Calculated properties

* SnSiO4 (Cmmm): r²SCAN lattice constant a 6.250 Å, lattice constant b 6.422 Å, lattice constant c 2.945 Å